Computed values

ordered CdSe0.25S0.75 (R3m), fluorine at the selenium position, at the chemical potential limit most favorable to the defect / r2SCAN+rVV10 with HSE06 band edges / formation energy ΔEf with the Fermi level at the center of the bandgap 0.49 eV